Calculated properties

According to ωB97M-V//ωB97X-D3(BJ), the gas-phase silylation MoO2(acac)2 + SiHCl3 → MoO2(SiCl3)(acac) + Hacac (Hacac: acetylacetone (enol), acac: acetylacetonate) (remark: not checked against measurements; a species has a lower, rearranged form) has a reaction enthalpy at 298 K of 80.8 kJ/mol, a Gibbs energy of reaction at 100 °C and 1 bar of 69.4 kJ/mol, a Gibbs energy of reaction at 200 °C and 1 bar of 66.9 kJ/mol, a Gibbs energy of reaction at 300 °C and 1 bar of 64.5 kJ/mol and a Gibbs energy of reaction at 400 °C and 1 bar of 62.3 kJ/mol. At the r²SCAN-D4//ωB97X-D3(BJ) level, gas-phase CH3OH activation by IrCl3 through oxidative addition to yield IrH(CH3O)Cl3 (remark: the same calculation in ωB97M-V missed its lab check on transition metals' reaction enthalpies; strong spin-orbit coupling is left out) shows a reaction enthalpy at 298 K of -71.0 kJ/mol. According to PBE0-D3(BJ)//ωB97X-D3(BJ), WF3I3 + HI → WF2I4 + HF (gas-phase protonolysis) (remark: the same calculation in ωB97M-V missed its lab check on transition metals' reaction enthalpies) has a reaction enthalpy at 298 K of 19.7 kJ/mol. According to PBE0-D3(BJ)//ωB97X-D3(BJ), gas-phase ligand exchange between SiCl(CH3)3 and GeH4 to form SiHCl(CH3)2 and GeH3CH3 (remark: not checked against measurements) has a reaction enthalpy at 298 K of 25.2 kJ/mol. At the PW6B95-D3(BJ)//ωB97X-D3(BJ) level, gas-phase CH3OH activation by Co(CO)3 through oxidative addition to yield CoH(CH3O)(CO)3 (remark: the same calculation in ωB97M-V missed its lab check on transition metals' reaction enthalpies; the path may end in a higher isomer of the product) shows a reaction enthalpy at 298 K of 41.2 kJ/mol. According to ωB97M-V//ωB97X-D3(BJ), the gas-phase ligand exchange CoCp2 + Al(CH3)3 → Co(CH3)Cp + Al(CH3)2Cp (remark: not checked against measurements) has a reaction enthalpy at 298 K of 96.2 kJ/mol, a Gibbs energy of reaction at 100 °C and 1 bar of 82.4 kJ/mol, a Gibbs energy of reaction at 200 °C and 1 bar of 78.6 kJ/mol, a Gibbs energy of reaction at 300 °C and 1 bar of 74.8 kJ/mol and a Gibbs energy of reaction at 400 °C and 1 bar of 70.9 kJ/mol. According to PBE0-D3(BJ)//ωB97X-D3(BJ), the gas-phase protolysis Ru(CH3)Cp(CO)2 + N2H4 → Ru(NH2NH)(CH3)(CO)2 + CpH (remark: the same calculation in ωB97M-V missed its lab check on transition metals' reaction enthalpies) has a reaction enthalpy at 298 K of 137.0 kJ/mol. At the r²SCAN-D4//ωB97X-D3(BJ) level, NiHCl + H2 → NiH2 + HCl (gas-phase protonolysis) (remark: the same calculation in ωB97M-V missed its lab check on transition metals' reaction enthalpies; a ground state's spin is unsure) shows a reaction enthalpy at 298 K of 140.5 kJ/mol. According to PBE0-D3(BJ)//ωB97X-D3(BJ), W(OH)Cl5 + H2O → W(OH)2Cl4 + HCl (gas-phase protonolysis) (remark: the same calculation in ωB97M-V missed its lab check on transition metals' reaction enthalpies) has a reaction enthalpy at 298 K of -19.2 kJ/mol. According to PBE0-D3(BJ)//ωB97X-D3(BJ), the gas-phase oxidative addition Mo(CH2CHCH2)Cp(CO) + HI → MoH(CH2CHCH2)CpI(CO) (remark: the same calculation in ωB97M-V missed its lab check on transition metals' reaction enthalpies; the path may end in a higher isomer of the product) has a reaction enthalpy at 298 K of -157.7 kJ/mol. At the r²SCAN-D4//ωB97X-D3(BJ) level, the gas-phase ligand exchange TaH2Br3 + AlH3 → TaH3Br2 + AlH2Br (remark: not checked against measurements) shows a reaction enthalpy at 298 K of -1.0 kJ/mol. At the PBE0-D3(BJ)//ωB97X-D3(BJ) level, In(CH3)I2 + HI → InI3 + CH4 (gas-phase protonolysis) shows a reaction enthalpy at 298 K of -144.1 kJ/mol. At the r²SCAN-D4//ωB97X-D3(BJ) level, the abstraction reaction Pt(CH3)2(CO)2 + NH2 → Pt(CH2)(CH3)(CO)2 + NH3 in the gas phase (remark: the same calculation in ωB97M-V missed its lab check on transition metals' reaction enthalpies) shows a reaction enthalpy at 298 K of -43.0 kJ/mol. At the CCSD(T)//ωB97X-D3(BJ) level, the vapor-phase conversion of Al(CH3)3 to Al(CH3N(CH3)NH)(CH3)2 by protonolysis with (CH3)2NNH2 (byproduct CH4) shows a reaction enthalpy at 298 K of -114.8 kJ/mol. According to r²SCAN-D4//ωB97X-D3(BJ), the gas-phase ligand exchange NbCp(CO)4 + AlH3 → NbH(CO)4 + AlH2Cp (remark: not checked against measurements) has a reaction enthalpy at 298 K of 213.9 kJ/mol. According to ωB97M-V//ωB97X-D3(BJ), gas-phase ligand exchange between ScH2Br and AlH3 to form ScH3 and AlH2Br (remark: not checked against measurements) has a reaction enthalpy at 298 K of 66.4 kJ/mol, a Gibbs energy of reaction at 100 °C and 1 bar of 66.8 kJ/mol, a Gibbs energy of reaction at 200 °C and 1 bar of 66.9 kJ/mol, a Gibbs energy of reaction at 300 °C and 1 bar of 66.9 kJ/mol and a Gibbs energy of reaction at 400 °C and 1 bar of 66.9 kJ/mol. At the ωB97M-V//ωB97X-D3(BJ) level, gas-phase GeH4 activation by Pt(CH2CHCH2)2 through oxidative addition to yield PtH(CH2CHCH2)2(GeH3) (remark: this method missed its lab check on transition metals' reaction enthalpies) shows a reaction enthalpy at 298 K of -11.0 kJ/mol, a Gibbs energy of reaction at 100 °C and 1 bar of 37.8 kJ/mol, a Gibbs energy of reaction at 200 °C and 1 bar of 51.4 kJ/mol, a Gibbs energy of reaction at 300 °C and 1 bar of 64.8 kJ/mol and a Gibbs energy of reaction at 400 °C and 1 bar of 78.2 kJ/mol. At the ωB97M-V//ωB97X-D3(BJ) level, the gas-phase ligand exchange Co(CH2CHCH2)(CO)3 + AlI3 → CoI(CO)3 + Al(CH2CHCH2)I2 (remark: not checked against measurements) shows a reaction enthalpy at 298 K of 14.5 kJ/mol, a Gibbs energy of reaction at 100 °C and 1 bar of -7.4 kJ/mol, a Gibbs energy of reaction at 200 °C and 1 bar of -12.9 kJ/mol, a Gibbs energy of reaction at 300 °C and 1 bar of -18.4 kJ/mol and a Gibbs energy of reaction at 400 °C and 1 bar of -23.9 kJ/mol. According to PW6B95-D3(BJ)//ωB97X-D3(BJ), WO(OH)2Cl2 + H2O → WO(OH)3Cl + HCl (gas-phase protonolysis) (remark: the same calculation in ωB97M-V missed its lab check on transition metals' reaction enthalpies) has a reaction enthalpy at 298 K of 14.7 kJ/mol. At the CCSD(T)//ωB97X-D3(BJ) level, HfH3Cl + H2 → HfH4 + HCl (gas-phase protonolysis) (remark: the same calculation in ωB97M-V missed its lab check on transition metals' reaction enthalpies) shows a reaction enthalpy at 298 K of 216.1 kJ/mol. At the CCSD(T)//ωB97X-D3(BJ) level, WCl4I + HI → WCl3I2 + HCl (gas-phase protonolysis) (remark: the same calculation in ωB97M-V missed its lab check on transition metals' reaction enthalpies; strong spin-orbit coupling is left out) shows a reaction enthalpy at 298 K of -5.9 kJ/mol. At the PW6B95-D3(BJ)//ωB97X-D3(BJ) level, the gas-phase protolysis PtH(CH3)(cod) + H2 → PtH2(cod) + CH4 (cod: 1,5-cyclooctadiene) (remark: the same calculation in ωB97M-V missed its lab check on transition metals' reaction enthalpies) shows a reaction enthalpy at 298 K of -58.9 kJ/mol. According to PBE0-D3(BJ)//ωB97X-D3(BJ), the gas-phase ligand exchange ScBr3 + BCl3 → ScBr2Cl + BBrCl2 (remark: not checked against measurements) has a reaction enthalpy at 298 K of 12.4 kJ/mol. At the ωB97M-V//ωB97X-D3(BJ) level, the protolysis of Ir(acac)(cod) by H2O2 in the gas phase, giving Ir(OOH)(cod) and Hacac (Hacac: acetylacetone (enol), acac: acetylacetonate, cod: 1,5-cyclooctadiene) (remark: this method missed its lab check on transition metals' reaction enthalpies; a species has a lower, rearranged form; a species is a high-lying singlet, not what would really form) shows a reaction enthalpy at 298 K of 112.6 kJ/mol, a Gibbs energy of reaction at 100 °C and 1 bar of 101.7 kJ/mol, a Gibbs energy of reaction at 200 °C and 1 bar of 98.4 kJ/mol, a Gibbs energy of reaction at 300 °C and 1 bar of 95.1 kJ/mol and a Gibbs energy of reaction at 400 °C and 1 bar of 91.8 kJ/mol. At the PBE0-D3(BJ)//ωB97X-D3(BJ) level, the gas-phase protolysis Ta(OH)F4 + H2O → Ta(OH)2F3 + HF (remark: the same calculation in ωB97M-V missed its lab check on transition metals' reaction enthalpies) shows a reaction enthalpy at 298 K of 29.9 kJ/mol. At the CCSD(T)//ωB97X-D3(BJ) level, Ga(CH3)2(OH) + H2O → Ga(CH3)(OH)2 + CH4 (gas-phase protonolysis) shows a reaction enthalpy at 298 K of -75.2 kJ/mol. According to PW6B95-D3(BJ)//ωB97X-D3(BJ), TaH3(CH3O)2 + H2 → TaH4(CH3O) + CH3OH (gas-phase protonolysis) (remark: the same calculation in ωB97M-V missed its lab check on transition metals' reaction enthalpies) has a reaction enthalpy at 298 K of 203.1 kJ/mol. According to r²SCAN-D4//ωB97X-D3(BJ), gas-phase ligand exchange between ZrHF3 and AlH3 to form ZrH2F2 and AlH2F (remark: not checked against measurements) has a reaction enthalpy at 298 K of 48.7 kJ/mol. At the r²SCAN-D4//ωB97X-D3(BJ) level, SiClI3 + HI → SiI4 + HCl (gas-phase protonolysis) shows a reaction enthalpy at 298 K of 14.8 kJ/mol. At the PBE0-D3(BJ)//ωB97X-D3(BJ) level, the gas-phase oxidative addition PtCl2(CO)2 + PH3 → PtH(PH2)Cl2(CO)2 (remark: the same calculation in ωB97M-V missed its lab check on transition metals' reaction enthalpies) shows a reaction enthalpy at 298 K of 79.4 kJ/mol. At the PW6B95-D3(BJ)//ωB97X-D3(BJ) level, the gas-phase protolysis SiH2FI + HF → SiH2F2 + HI shows a reaction enthalpy at 298 K of -68.8 kJ/mol. At the r²SCAN-D4//ωB97X-D3(BJ) level, the gas-phase ligand exchange TaH3Cp2 + SiH3N(CH3)2 → TaH2(N(CH3)2)Cp2 + SiH4 (remark: not checked against measurements) shows a reaction enthalpy at 298 K of 58.8 kJ/mol.